First-principles data

compound & space group & system & theory & remark & formation energy [eV] \\
\hline
Sn5Se4 & P21/c & V_Sn⁰ (next to 3 Se and 3 Sn), 36-site supercell, μ_Sn at the Sn-rich limit & rVV10 & doubtful: it includes the strain energy of another functional's geometry & 0.64 \\